| Formula | Case | Theory | Remark | Result |
|---|---|---|---|---|
| SiHI2 adsorbed on the (131) surface of C54-phase TiSi2 with mixed Si/Ti termination (lattice parameters a < b < c) | - | RPBE//rev-vdW-DF2 | the same calculation in rev-vdW-DF2 missed its lab check; some starts fell apart, so it may be short-lived | formation energy (against HI(g), SiH4(g) and H2(g)) -2.61 eV |
| corundum (Al2O3) | complex formed by substitutional chlorine on the oxygen site and substitutional fluorine on the oxygen site, charge -2, atom: F with 3 Al at 1.78 to 2.25 Å and 2 O at 2.09 to 2.17 Å, part of the defect | r2SCAN | leaves out electrons in basins with no nucleus | Bader charge of F (ground state) -0.95 e |
| amorphous indium gallium zinc oxide with an atomic ratio of In:Ga:Zn = 3:1:2 | Ga atom (bonded to 4 O; 3.89 Å from the defect) at an O vacancy holding two H (charge +2; as one H on metal and a hydroxyl; the missing O was bonded to 4 In; nearest metals In at 2.1 Å, In at 2.3 Å, In at 2.3 Å, In at 2.6 Å and Ga at 3.5 Å) | r2SCAN | such values missed their lab check; a learned potential made the glass | quadrupole coupling C_Q of ⁷¹Ga 11.5 MHz; field-gradient asymmetry η 0.59 |
| 0.25 ML O(hcp)/Ru(0001)-(2×2) | N atom (bonded to 2 H and C, and to Ru of the surface) of intact adsorbed MeNH2, surface coverage 0.99 nm⁻² | r2SCAN on r2SCAN+rVV10 geometries | - | Bader charge of N (ground state) -1.19 e; Bader charge of N (with the core hole, counting its charge) -1.27 e; adsorbate's gain of Bader electrons with the core hole (which overstates the charge transfer) 0.37 |